Calculated properties

## platinum dialuminide in Fm3̄m, No. 225, Br bound to the Al vacancy
RPBE on rescaled r²SCAN geometries results
remark: not checked against measurements; the lowest interstitial has a host atom off its site, which may take a high barrier to reach; in the undisturbed crystal it would dissolve less, bind to vacancies much more strongly and perhaps move faster
common logarithm of the vacancy content per matrix atom that puts half of the Br in Br–vacancy complexes at 100 °C: -12.1
common logarithm of the vacancy content per matrix atom that puts half of the Br in Br–vacancy complexes at 400 °C: -6.5
common logarithm of the vacancy content per matrix atom that puts half of the Br in Br–vacancy complexes at 800 °C: -3.9

## polar Pca2_1 Hf₀.₅Zr₀.₅O₂(001) slab between the O faces of two IrO₂(100) electrodes shorted together, 8 cation planes thick, ordered alloy, rutile IrO2 strained to fit the film, abrupt single-domain model, polarization counted from cubic fluorite, with 1/2 O removed and 1/2 F added for each outermost cation at its top interface, polarized away from the top interface, at the interface that the polarization points toward
r²SCAN+rVV10 results
remark: not checked against measurements; the film reconstructed here
N_contacts/A for Zr(film)–O(electrode): 6.3 per nm²
closest Zr(film)···O(electrode) contact: 2.04 angstrom
mean separation of film Zr and electrode O atoms in contact across the interface: 2.21 angstrom
N_contacts/A for Hf(film)–Ir(electrode): 6.3 per nm²
closest Hf(film)···Ir(electrode) contact: 2.67 angstrom
mean separation of film Hf and electrode Ir atoms in contact across the interface: 3.23 angstrom

## amorphous Ga-Zn-O with Ga:Zn = 2:1, O atom (neighbours Zn at 1.86 Å (which has 4 O), Ga at 1.89 Å (5 O), Ga at 1.92 Å (5 O)), defect-free, quenched sample 5, 1 eV broadening, energy scale calibrated to ZnO's measured peak
LAK with a full core hole on r²SCAN geometries results
remark: such values missed their lab check; a learned potential made the glass
onset energy of the oxygen K-edge NEXAFS spectrum at the 0.25 Mb level: 532.43 eV
normalized first moment of the O K-edge XAS spectrum over 528–548 eV: 538.85 eV
oxygen K-edge absorption peak energy (1st of 3 peaks): 534.7 eV
hν at the 2nd of 3 O K-edge absorption maxima: 537.2 eV
O K-edge absorption peak energy (3rd of 3 peaks): 544.2 eV

## wurtzite AlN in P63mc, Hf on Al's site next to a vacancy of N, charge -1, spin 1/2, about C1 symmetry, nucleus: Al with 4 N at 1.87 to 1.90 Å, 3.32 Å from the atom with the most spin
HSE06 results
remark: the isotropic part lacks core polarization
²⁷Al isotropic hyperfine coupling constant: 8.96 MHz
²⁷Al dipolar hyperfine coupling b (A_∥ = a_iso + 2b): 0.66 MHz

## amorphous SiO₂ (OH/Si = 1/6, modeled as Si₃₆O₇₅H₆), reaction Si-O + H2S → Si-SH + H-O of one molecule with one Si-O bond, at one 1.61 Å bond picked for a low transition state, with the attacked Si bonded to 4 O, and the leaving O to 2 Si at an angle of 140° to the bond
transition-state theory on r²SCAN+rVV10 results
remark: not checked against measurements; the glass is a bond-switching model; the highest of 2 saddles; rough, as the saddle's unstable mode wasn't resolved; no tunnelling or back reaction
pre-exponential factor including the ZPE term at 900 °C (log10 of the value in s⁻¹): 10.5

## gaseous Sb(NCO)3, name: tris(isocyanato)antimony
binary-encounter-Bethe (BEB) theory on Hartree-Fock orbitals with an ωB97M-V threshold results
remark: not checked against measurements
12 eV total electron ionisation (EI) cross-section: 0.142 Å²
15 eV total electron ionisation (EI) cross-section: 1.09 Å²
20 eV total electron ionisation (EI) cross-section: 3.40 Å²
30 eV total electron ionisation (EI) cross-section: 8.17 Å²
50 eV total electron ionisation (EI) cross-section: 12.8 Å²
70 eV total electron ionisation (EI) cross-section: 14.4 Å²

## Cu–CH₃C(O)CHC(CH₂)O bond cleavage in Cu(CH₃C(O)CHC(CH₂)O)*, giving Cu* and CH₃C(O)CHC(CH₂)O*, on Al/Cu-terminated η2-CuAl(001) (axes b < c < a)
optB88-vdW//rev-vdW-DF2 results
remark: this method puts whole depositions too far uphill
surface reaction energy ΔE, each adsorbate in its own cell: -0.17 eV

## interstitial H near the interface of SiO2 on relaxed Si0.25Ge0.75(001), 8.7 Å into the Si0.25Ge0.75 from interface 1, bonded to 1 Ge + 1 Si at charge +1, bonded to 1 Si at charge -1
TASK results
remark: one site in one model; shallow levels aren't counted; its depth differs with its charge
stable defect charge at E_F − E_V = 0, with E_V that of Si₀.₂₅Ge₀.₇₅: 1 e
stable charge state for the Fermi level at the Si₀.₂₅Ge₀.₇₅ conduction band minimum: -1 e

## first transition state in the aqueous cleavage of the Si-H bond of SiH2(GeH3)-H (a cluster model of SiGe) by F⁻ with NH4⁺, 3 further explicit waters, etchant at 1 mol/L, its parts already together, associative path; at this point: Si-F forms
B3LYP-D4/C-PCM results
Si-H bond distance (bond to the leaving group): 1.483 angstrom
imaginary frequency (absolute value): 106 cm⁻¹
r(Si–F, forming): 2.271 angstrom
angle θ between the incipient bond and the bond to the leaving group (LG): 79 deg

## tetragonal germanium dioxide, As–Si defect pair (AsGe–SiGe), charge 0, spin 1/2, about C2v symmetry, nucleus: O with 2 Ge at 1.87 to 1.90 Å and 1 As at 1.95 Å, 1.95 Å from the atom with the most spin, mean of 2 alike
DD-PBE0 on HSE06 geometries results
remark: this charge is never the stable one
isotropic ¹⁷O hyperfine constant A_iso: -105 MHz
A_dip(¹⁷O) (A∥ = A_iso + 2A_dip): -16.1 MHz
¹⁷O quadrupole coupling constant: 8.34 MHz
Voronoi spin population of the atom: 0.098 electrons

## SiCl₄ on Co/Si-terminated CoSi(100) + 0.6 iPr-dad/nm² precoverage, 1.56 nm² cell, iPr-dad: 1,4-diisopropyl-1,4-diazabutadiene
rev-vdW-DF2 results
closest Cl(ads)–Co(surf) contact: 2.40 angstrom
length of the longest Cl-Si bond within the adsorbed species: 2.07 angstrom

## gaseous LaH2(NH2), name: amidodihydridolanthanum
binary-encounter-Bethe (BEB) theory on G0W0 levels//ωB97X-D3(BJ) results
remark: not checked against measurements
10 eV total electron ionisation (EI) cross-section: 0.760 Å²
12 eV total electron ionisation (EI) cross-section: 2.13 Å²
15 eV total electron ionisation (EI) cross-section: 4.03 Å²
20 eV total electron ionisation (EI) cross-section: 6.36 Å²
30 eV total electron ionisation (EI) cross-section: 8.91 Å²
50 eV total electron ionisation (EI) cross-section: 10.7 Å²

## HfSiO4 in I41/amd, Al on Si's site next to La on Hf's site, charge -1, spin 1/2, about C1 symmetry
HSE06 results
total net spin on aluminum atoms: -0.01 electrons
total net spin on hafnium atoms: -0.02 electrons
total net spin on lanthanum atoms: 0.01 electrons
total net spin on oxygen atoms: 1.02 electrons
total net spin on silicon atoms: 0.00 electrons

## alpha-cristobalite SiO₂ (101) surface carrying 4.9 × 10¹⁴ single silanols/cm², band of the free O-H stretch of hydrogen-bonded OH2 bonded to Mg (one mode per cell) at the reacting site before the step Mg-O-H* + HfCl4 → Mg-O-HfCl3* + HCl (earlier: MgCp2 binds at O-H and loses Cp as CpH, then H2O replaces the grafted group's Cp with OH, releasing CpH), 1.6 nm² cell
GGA-PBEsol results
remark: not checked against measurements; other bonds also changed, which the equation doesn't show; rough, from few k-points
infrared intensity per cell, sum of the two in-plane polarizations: 71 km/mol

## amorphous Ga-Zn-O with Ga:Zn = 1:1, Zn atom (bonded to 4 O; 3.12 Å from the defect) at interstitial H (charge -1; as a hydroxyl; nearest metals Ga at 2.4 Å, Zn at 2.5 Å, Zn at 2.5 Å, Ga at 2.8 Å and Ga at 3.0 Å)
HSE06 on r²SCAN geometries results
remark: such values missed their lab check; a learned potential made the glass; metals trap two of the electrons
C_Q(⁶⁷Zn): 26.9 MHz

## bond scission in Al(CH₃)₃* to give Al(CH₃)₂* and CH₃* on Al-terminated Al₃Ti(110) with a pre-existing F adlayer of 15.0 atoms per nm², 1.4 nm² cell
r²SCAN+rVV10//rev-vdW-DF2 results
remark: the same calculation in rev-vdW-DF2 missed its lab check on clean surfaces' barriers; the surface itself rearranges; the layer rearranges into a lower form than its reference; the layer has a lower arrangement that the search missed; the saddle has no imaginary mode on a rigid slab; may include a further rebuilding of the surface; the saddle is mainly another motion than the bond's breaking
reverse E_a relative to isolated adsorbed products: 2.26 eV

## substrate-free ZrO₂ film with a thickness of 8 cation layers, cut parallel to the (101) plane of the polar Pca21 crystal, polar axis c, in-plane lattice relaxed, with areas as cut, with 1 × (OH⁻ added on the positive face and H⁺ added on the negative face) per 37 Å² cell
r²SCAN+rVV10 results
remark: not checked against measurements; rough, as the bare film leaves this phase
ΔE per surface charge pair added by H₂O uptake, vs. the bare slab (negative if favorable): -2.570 eV

## Cu diffusion along the fcc Ir Σ3[11̄0](111) STGB
r²SCAN results
remark: this method missed its lab check
segregation energy relative to the most stable site in bulk Ir (negative = favourable): -0.22 eV

## Ta4N3 in I4/mmm, F trapped at a vacancy of N, the lowest of the inequivalent N sites, F next to 5 Ta and 4 N, including the vacancy's formation, F taken from HF with release of H2, removed N referred to the pure element
PBEsol on rescaled r²SCAN geometries results
remark: not checked against measurements
energy of solution ΔE_sol (ZPE not included): 4.03 eV
E_sol incl. r2SCAN ZPE: 3.98 eV

## reaction of W(CH₃)₄(NH₂)₂ with NH₃ to form W(CH₃)₃(NH₂)₃ and CH₄ in the gas phase
PBE0-D3(BJ)//ωB97X-D3(BJ) results
remark: the same calculation in ωB97M-V missed its lab check on activation energies
enthalpy barrier at 298 K with respect to the free reactants on the singlet potential energy surface: 54.6 kJ/mol

## HfZrO4 in Pc, N on O's site next to Sr on Hf's site, polar orthorhombic phase, Hf and Zr in alternate (001) planes, charge +2, spin 1/2, on the O site with 2 Hf and 1 Zr at a mean 2.11 Å, about C1 symmetry, nucleus: Zr with 6 O at 1.99 to 2.48 Å and 1 N at 2.23 Å, 2.23 Å from the atom with the most spin
HSE06 results
f-projected spin magnetization within the atom's PAW sphere: 0.001 electrons

## hydroxylated Al₂O₃(0001) of the α phase, with 15.3 bridging OH groups per nm², reaction O-H* + O-Al(NMe2)2* → (O)2Al(NMe2)* + HNMe2 (later ligand exchange; following O-H* + Al(NMe2)3 → O-Al(NMe2)2* + HNMe2; the grafted Al is bonded to one O and one OH of the surface), 1.37 nm² cell
transition-state theory on rev-vdW-DF2//r²SCAN+rVV10 results
remark: r2SCAN+rVV10 missed its lab check on barriers; the products lie above the transition state
log10 of the rate constant of crossing the barrier in s⁻¹ from the start of the path at 100 °C: 9.2
log10 of the rate constant of crossing the barrier in s⁻¹ from the start of the path at 200 °C: 9.9
log10 of the rate constant of crossing the barrier in s⁻¹ from the start of the path at 300 °C: 10.3
log10 of the rate constant of crossing the barrier in s⁻¹ from the start of the path at 400 °C: 10.6

## sinoite (disilicon dinitride oxide), Al–P defect pair (AlSi–PSi), charge +1, spin 1/2, about C1 symmetry, nucleus: Si with 1 O at 1.61 Å and 3 N at 1.70 to 1.77 Å, 1.77 Å from the atom with the most spin
PBEsol on HSE06 geometries results
remark: the isotropic part lacks core polarization
²⁹Si isotropic hyperfine coupling constant: 17.0 MHz
²⁹Si dipolar hyperfine coupling T (A∥ = a_iso + 2T): -0.11 MHz

## F/Ag(111) with 1.2 F atoms nm⁻² adsorbed on the originally clean surface, 0.86 nm² cell
rev-vdW-DF2//r²SCAN+rVV10 results
remark: r2SCAN+rVV10 missed its lab check on level shifts
Φ: 5.08 eV
work function change relative to the unmodified surface: 0.34 eV

## tantalum trialuminide in I4/mmm, No. 139, D022 structure, in compression along [100], other stresses relaxed
r²SCAN results
effective elastic modulus of the slowest sound wave at a compressive strain of 10%: 36.2 GPa

## gas-phase reaction MoH2Cp2 + Si(NH2)(OSiH3)3 → MoH(NHSi(OSiH3)3)Cp2 + H2, second reactant: a molecular model of an amino group on oxide; surface modeled: silicon oxynitride
ωB97M-V//ωB97X-D3(BJ) results
remark: not checked against measurements
enthalpy barrier at 298 K with respect to the free reactants on the singlet potential energy surface: 230.7 kJ/mol

## germanium, S–Sn defect pair (SGe–SnGe), net spin 0 μB at charge +2 and 1 μB at charge +1
r²SCAN results
remark: depends on the cell's size; such energies were too low in their lab check
vertical luminescence energy for conduction-band electron capture, initial defect charge +2: 0.35 eV
vertical electron photoionization energy of the defect in charge state +1: 0.40 eV
vertical absorption energy for exciting a valence band electron to the defect at charge +2: 0.10 eV

## silicon carbide in F4̄3m, No. 216, Si-site Ga at the 90° C-core Shockley partial, Burgers vector 1/6⟨112⟩, line along ⟨110⟩, glide plane (111), core structure: glide set, with the double-period reconstruction, one defect per 12.3 Å of line
r²SCAN results
remark: this method missed its lab check in Si
dislocation binding energy for a Fermi level 0.52 eV above the valence band maximum, positive if attractive: 0.53 eV
dislocation binding energy for a Fermi level 1.72 eV above the valence band maximum, positive if attractive: 0.53 eV

## F/Si(100)-(2×1) with F-Si-Si-F dimers, etch step (*Si)2(*SiF)SiF → the surface without it + SiF2(g) (SiF2 leaving, with its neighbour's F; doped with P; P in place of a subsurface Si, two bonds from the site), 1.18 nm² cell
HSE06-D3(BJ)//r²SCAN+rVV10 results
remark: r2SCAN+rVV10 missed its lab check on desorption; for the first to leave a perfect terrace; for very heavy doping, and the dopant's effect is uncertain by about 0.1 eV; its electronic state is in doubt
energy required to desorb the volatile reaction product: 0.33 eV

## amorphous In-Ga-Zn-O (In:Ga:Zn = 1:3:6), Zn atom (bonded to 4 O at 1.93 to 2.03 Å) (the higher in coupling of 2 such), defect-free, quenched sample 8
HSE06 on r²SCAN geometries results
remark: such values missed their lab check; a learned potential made the glass
C_Q(⁶⁷Zn): 26.3 MHz

## CHC(O)CCHCHC on Pt(111)
rev-vdW-DF2 results
remark: this method missed its lab check
energy of formation from CH₄(g), H₂O(g) and H₂(g): 7.26 eV

## amorphous In-Ga-O with In:Ga = 2:1, O atom (neighbours Ga at 1.92 Å (which has 6 O), Ga at 1.97 Å (5 O), In at 2.06 Å (5 O); 2.52 Å from the defect) at an O vacancy (charge 0; the missing O was bonded to 2 In and 1 Ga; nearest metals Ga at 1.5 Å, In at 1.9 Å, In at 2.4 Å, In at 3.2 Å and Ga at 3.3 Å)
LAK ΔSCF on r²SCAN geometries results
remark: not checked against measurements; a learned potential made the glass
O 1s XPS binding energy shift vs. the mean over O atoms in the defect-free film: -0.37 eV